First-principles data

Cl substituting for Se in YSe (I4/mmm) (under -2.4% of biaxial strain in the (001) plane, 1 in 16) was studied in PET-OMat-S (machine-learned potential), where its substitutional energy equals 0.92 eV.
A neutral cadmium antisite on the zinc site in rhombohedral CdZn3Cl8 (R-3m) (24 atoms per supercell, pure elements as reference) was studied in MACE-MPA-0+D3(BJ) (machine-learned potential), where its formation energy E_f equals 0.02 eV.
The (11-20) surface of rhombohedral SnCdPAs (R3m) (6.4 Å thick) was studied in GGA-PBEsol, where its workfunction equals 5.06 eV.
NiAs-type chromium(II) telluride (P6_3/mmc) was studied in HSE06 hybrid DFT, where its maximum local spin moment equals 3.999 μB. As measured, CrTe (P63/mmc) has an ordered moment of 2.45 μB (NiAs type, for Cr).
Within DFT-LDA, the (001) surface of rocksalt vanadium monocarbide (Fm-3m) (8.2 Å thick) is found to have a near-Fermi-level density of states (DOS, window half-width ≈ 0.2 eV) of 0.603 states/eV per atom.
Within DFT-LDA, an indium atom occupying a tin lattice site (site 3 of 5) in monoclinic Sn5Si9 (Cm) (sublattice concentration 1/15) is found to have a near-Fermi-level density of states (DOS, window half-width ≈ 0.4 eV) of 0.107 states/eV per atom.
Within PW91, the (11-20) surface of hexagonal RuMoN2 (P6_3/mmc) (4.3 Å thick) is found to have a near-Fermi-level density of states (DOS, window half-width ≈ 0.2 eV) of 0.805 states/eV per atom.
A phosphorus atom occupying a carbon lattice site in trigonal SnSi2CGe2 (P3m1) (sublattice concentration 1/4) was studied in GGA-PBEsol (remark: doubtful), where its substitutional energy equals -1.32 eV.